r2SCAN predicts that BaNb2O6 (C2/m) (at 300 K) has an upper cut-off frequency enclosing 50% of the integrated spectral thermal conductivity κ(ω) of 59 1/cm and an upper cut-off frequency enclosing 90% of the integrated spectral thermal conductivity κ(ω) of 416 1/cm.

r2SCAN gives orthorhombic TaRh₂ (#62) (at T = 300 K) an upper cut-off frequency enclosing 50% of the integrated spectral thermal conductivity κ(ω) of 69 1/cm and an upper cut-off frequency enclosing 90% of the integrated spectral thermal conductivity κ(ω) of 163 1/cm.

r2SCAN gives alpha-Ce₂S₃ (#62) (at T = 600 K) an upper cut-off frequency enclosing 50% of the integrated spectral thermal conductivity κ(ω) of 51 1/cm and an upper cut-off frequency enclosing 90% of the integrated spectral thermal conductivity κ(ω) of 127 1/cm.

r2SCAN+rVV10 gives Cs3Sr2USe6 (C2/m) (at 300 K) an upper cut-off frequency enclosing 50% of the integrated spectral thermal conductivity κ(ω) of 30 1/cm and an upper cut-off frequency enclosing 90% of the integrated spectral thermal conductivity κ(ω) of 88 1/cm.

r2SCAN+rVV10 predicts that BaGe2As2 (P42mc) (at 600 K) has an upper cut-off frequency enclosing 50% of the integrated spectral thermal conductivity κ(ω) of 27 1/cm and an upper cut-off frequency enclosing 90% of the integrated spectral thermal conductivity κ(ω) of 82 1/cm.

r2SCAN predicts that orthorhombic Li₂Si₂O₅ (#37) (at T = 600 K) has an upper cut-off frequency enclosing 50% of the integrated spectral thermal conductivity κ(ω) of 79 1/cm and an upper cut-off frequency enclosing 90% of the integrated spectral thermal conductivity κ(ω) of 345 1/cm.

r2SCAN+U gives BiVO(PO4) (P-1) (at 600 K) an upper cut-off frequency enclosing 50% of the integrated spectral thermal conductivity κ(ω) of 43 1/cm and an upper cut-off frequency enclosing 90% of the integrated spectral thermal conductivity κ(ω) of 178 1/cm.

r2SCAN gives orthorhombic BaSiN₂ (#64) (at T = 600 K) an upper cut-off frequency enclosing 50% of the integrated spectral thermal conductivity κ(ω) of 72 1/cm and an upper cut-off frequency enclosing 90% of the integrated spectral thermal conductivity κ(ω) of 516 1/cm.